We ran GGA-PBEsol on the (100) surface of Mg3PdCu (Cmcm) (4.5 Å film) and found that its surface energy is 1.02 J/m².
We ran GGA-PBEsol on the (001) surface of Fe2MnPt8 (C2/m) (d_slab = 11.8 Å) and found that its surface energy is 2.18 J/m².
When the (100) surface of Mo4Zr (I4/m) (d_slab = 7.2 Å) is calculated with HSE06 (remark: doubtful: it includes the strain energy of another functional's geometry), the surface energy is 2.72 J/m².
When the (11-20) surface of ordered LaIn0.25Ga0.75 (R-3m) (d_slab = 10.6 Å) is calculated with r²SCAN (remark: doubtful: the cells may differ in a second way, such as a distortion that only some of them made, so their differences needn't come from the stated change), the surface energy is 0.86 J/m².
We ran HSE06 on the (110) surface of Ir5V4W (P4/mmm) (d_slab = 7.7 Å) (remark: doubtful: it includes the strain energy of another functional's geometry) and found that its surface energy is 3.46 J/m².
When the (110) surface of Hf3SiN (Cmcm) (6.4 Å film) is calculated with optB88-vdW (remark: doubtful: it includes the strain energy of another functional's geometry), the surface energy is 2.46 J/m².
We ran PET-OMat-S (machine-learned potential) on the (100) surface of CdO3V (Pnma) (d_slab = 7.1 Å) and found that its surface energy is 0.59 J/m².
When the (11-20) surface of As2BaLaNi2 (P-3m1) (d_slab = 4.1 Å) is calculated with MACE-MPA-0 (machine-learned potential), the surface energy is 0.84 J/m².
When the (100) surface of MgZn2S2Te (Imm2) (8.0 Å film) is calculated with LDA (remark: doubtful: it includes the strain energy of another functional's geometry), the surface energy is 0.49 J/m².
When the (11-20) surface of CuMoNi (P-6m2) (d_slab = 4.1 Å) is calculated with HISS (remark: doubtful: it includes the strain energy of another functional's geometry), the surface energy is 2.34 J/m².
When the (111) surface of Pd6Zn2B (Fm-3m) (13.7 Å film) is calculated with BEEF-vdW (remark: doubtful: it includes the strain energy of another functional's geometry), the surface energy is 1.21 J/m².
When the (11-20) surface of CdCl6InRb (P312) (d_slab = 10.0 Å) is calculated with LDA (remark: doubtful: it includes the strain energy of another functional's geometry), the surface energy is 0.28 J/m².
We ran r²SCAN on the (010) surface of HfO2 (hafnium dioxide) (Pmn21) (d_slab = 10.2 Å) and found that its surface energy is 1.03 J/m².
We ran rev-vdW-DF2 on the (001) surface of Au2CuSn4 (C2/m) (d_slab = 5.9 Å) (remark: doubtful: it includes the strain energy of another functional's geometry) and found that its surface energy is 0.56 J/m².
When the (100) surface of BeSe4Zn3 (I-42m) (d_slab = 13.8 Å) is calculated with GGA-PBEsol, the surface energy is 1.14 J/m².
We ran HSE06 on the (11-20) surface of NiAs-type NbS (P63/mmc) (6.5 Å film) (remark: doubtful: it includes the strain energy of another functional's geometry) and found that its surface energy is 0.98 J/m².
When the (100) surface of Ge2Ti2V (P4/mbm) (d_slab = 9.8 Å) is calculated with SevenNet-0 (machine-learned potential), the surface energy is 2.15 J/m².
We ran GGA-PBEsol on the (100) surface of tetragonal double perovskite AgAuCl6Cs2 (d_slab = 7.2 Å) and found that its surface energy is 0.14 J/m².
When the (010) surface of AsCuO4Pb (P-1) (d_slab = 11.4 Å) is calculated with r²SCAN, the surface energy is 0.31 J/m².
When the (010) surface of Al3Ga2Mg2 (C2/m) (d_slab = 10.1 Å) is calculated with PET-MAD-S 1.6 (machine-learned potential), the surface energy is 0.98 J/m².
When the (110) surface of IrLiSbSc (F-43m) (d_slab = 4.5 Å) is calculated with vdW-DF3-opt2 (remark: doubtful: it includes the strain energy of another functional's geometry), the surface energy is 1.26 J/m².
When the (100) surface of ordered PdSe0.5S1.5 (P21) (d_slab = 5.8 Å) is calculated with r²SCAN, the surface energy is 0.36 J/m².
We ran rev-vdW-DF2 on the (11-20) surface of SSe2TeZn4 (R3m) (d_slab = 6.0 Å) (remark: doubtful: it includes the strain energy of another functional's geometry) and found that its surface energy is 0.44 J/m².
When the (11-20) surface of SrCuBi (P63/mmc) (4.6 Å film) is calculated with GGA-PBEsol, the surface energy is 0.72 J/m².
When the (010) surface of Pb4SnS4Se (Imm2) (5.9 Å film) is calculated with PET-OMat-S (machine-learned potential), the surface energy is 0.07 J/m².
When the (101) surface of Y3CuZn2 (P4/mmm) (13.2 Å film) is calculated with r²SCAN+D3(BJ)-ATM, the surface energy is 1.55 J/m².
When the (11-20) surface of AuBaO2 (P63/mmc) (d_slab = 8.4 Å) is calculated with HSE06 (remark: doubtful: it includes the strain energy of another functional's geometry), the surface energy is 0.29 J/m².
When the (010) surface of ordered BaSe0.5Te0.5 (Pmmn) (d_slab = 10.2 Å) is calculated with HSE06, the surface energy is 0.27 J/m².
When the (100) surface of Cu2Sc2Zn3 (C2/m) (d_slab = 8.3 Å) is calculated with LDA (remark: doubtful: it includes the strain energy of another functional's geometry), the surface energy is 1.85 J/m².
We ran GGA-PBEsol on the (010) surface of CaN6Zr5 (C2/m) (d_slab = 14.6 Å) and found that its surface energy is 3.24 J/m².
When the (001) surface of AsCoTe (P213) (d_slab = 11.8 Å) is calculated with SCAN+rVV10 (remark: doubtful: it includes the strain energy of another functional's geometry), the surface energy is 1.10 J/m².
When the (101) surface of GaGe2V5 (I4/mcm) (d_slab = 4.3 Å) is calculated with HSE06 (remark: doubtful: it includes the strain energy of another functional's geometry), the surface energy is 1.97 J/m².